Simulation summary

Task: estimate the r2SCAN+rVV10 result for SiO2(001) (I-42d) (distorted by relaxation)/tetragonal WSi2(001) (remark: an idealized interface; this method failed its lab check).
Answer: static (relaxed-ion) inverse interfacial capacitance 0.2 m²/F and interface contribution to EOT (relaxed ions) 0.1 Å

Q: What does a dielectric-dependent hybrid + spin-orbit coupling give for LaInO3/CaZrO3, strained to LaInO3 (001) (remark: this method failed a lab check: barrier for electrons)?
A: The conduction band offset of CaZrO3 with respect to LaInO3 is 0.604 eV.

Q: What does r²SCAN give for Ru2Si/Si(111), with interfacial Mo?
A: The interface energy per unit area is 0.19 J/m².

Task: estimate the r2SCAN with HSE06 band edges result for Cr3Ge/6H-SiC(000-1) (remark: this method failed its lab check).
Answer: ΦBn 1.60 eV and ΦBp 1.30 eV

Task: estimate the r2SCAN+rVV10 result for fcc Ag(110)/cubic Ca3SnO(110) (remark: this method failed a lab check: work of separation).
Answer: ideal work of separation 1.52 J/m²

Q: What does r2SCAN+rVV10 with HSE06 band edges give for the trigonal Pr2O3(0001)/trigonal SrSb2O6(11-20) heterojunction (remark: 4f levels left out)?
A: The valence band offset of Pr2O3 with respect to SrSb2O6 is 0.79 eV and the conduction band offset of Pr2O3 with respect to SrSb2O6 is 1.13 eV.

Task: estimate the r2SCAN+rVV10 with HSE06 band edges result for the tetragonal InGaSb2(112) [zincblende (110)]/zircon-type ZrSiO4(110) heterojunction.
Answer: valence band offset of InGaSb2 with respect to ZrSiO4 4.80 eV and conduction band offset of InGaSb2 with respect to ZrSiO4 -1.58 eV

Task: estimate the r2SCAN+rVV10 result for R3m MoS2(0001) on Fm-3m GeTe(111).
Answer: ideal work of separation 0.32 J/m², shortest distance across the interface 2.97 Å and interface dipole potential step ΔV 0.21 eV